formula	system	functional	remark	bond length O-F (at the defect) [Å]
α-calcium difluoride	F–O complex (F_i–O_F), charge 0, C3v symmetry	HSE06 at r2SCAN's lattice	the ground state's spin is unsure; the defect has a further local mode, which wasn't calculated	1.449